| crystal | symmetry | case | functional | result |
|---|---|---|---|---|
| Ag₂InS₂Cl | Cmc2₁ | - | r²SCAN+rVV10, at 0 K, by one route | spontaneous polarization P_s 45.9 μC/cm2 |
| Pd2Ga | Pnma | wavelength: 633, thickness: 10 | r²SCAN, from the optical spectrum | Drude plasma frequency 4.99 eV |